First-principles data

- TiAgIn (C2/m), (100) surface, 14.3 Å film: HSE12 (remark: doubtful: it includes the strain energy of another functional's geometry) γ_surf 1.08 J/m^2
- half-Heusler NbCoGe(110) surface, d_slab = 14.0 Å: SevenNet-0 (machine-learned potential) γ_surf 1.55 J/m^2
- CoNiCu (P4mm), (110) surface, 6.9 Å film: DFT (PBEsol) γ_surf 2.46 J/m^2
- Fr₂NbBr₆(110) surface (Fm-3m), d_slab = 15.2 Å: PET-MAD-S 1.6 (machine-learned potential) γ_surf 0.16 J/m^2
- delta-TaNO(100) surface, d_slab = 7.8 Å: SevenNet-l3i5 (machine-learned potential) γ_surf 0.84 J/m^2
- BaHfAs₂(11-20) surface (P6₃/mmc), d_slab = 4.0 Å: r2SCAN meta-GGA γ_surf 0.56 J/m^2
- LaPdAgSn₂(100) surface (P4/nmm), d_slab = 6.8 Å: r2SCAN meta-GGA γ_surf 1.05 J/m^2
- AuCu₂Zn(110) surface (Pmm2), d_slab = 6.5 Å: HSE12s (remark: doubtful: it includes the strain energy of another functional's geometry) γ_surf 0.97 J/m^2